Calculations on the reaction Me-amd* → CH3NC(CH3)NCH2* + H* on Ni(111) (Me-amd: N,N'-dimethylacetamidinate) with rev-vdW-DF2 (remark: not checked against measurements) yield a reaction energy (each species adsorbed separately) of -0.19 eV.
Calculations on an O vacancy with added 2 F near the interface of amorphous Al2O3 on bixbyite In2O3(001) (2.4 Å into the bixbyite In2O3 from interface 1) with HISS (remark: one site in one model; not checked against measurements) yield a binding energy (positive if bound) relative to 2 free F atoms (charge 0 before and after) of 9.64 eV, a binding energy (positive if bound) relative to 2 free F atoms (Fermi level at the VBM of bixbyite In2O3) of 2.74 eV, a binding energy (positive if bound) relative to 2 free F atoms (Fermi level at mid-gap of bixbyite In2O3) of 6.29 eV and a binding energy (positive if bound) relative to 2 free F atoms (Fermi level at the CBM of bixbyite In2O3) of 9.64 eV.
Calculations on the product-side complex on the gas-phase ligand-exchange pathway from SiBr$_{4}$ + AlH(CH$_{3}$)$_{2}$ to SiHBr$_{3}$ + Al(CH$_{3}$)$_{2}$Br (2S+1 = 1) with ωB97X-D3(BJ) yield a Al-Br distance (bond that the reaction forms) of 2.30 Å and a Al-Br Mayer bond order (bond that the reaction forms) of 1.01.
Calculations on wurtzite GaN alloyed with Be and Ti at 4.17% and 4.17% of the cation sites, respectively (no applied stress, one SQS realization with cell contents Ga$_{44}$Be$_{2}$Ti$_{2}$N$_{48}$, uniformly poled (one domain)) with LDA (remark: not checked against measurements) yield an elastic constant C11 of 357 GPa, an elastic constant C12 of 138 GPa, an elastic constant C13 of 105 GPa, an elastic constant C33 of 393 GPa and an elastic constant C44 of 93 GPa.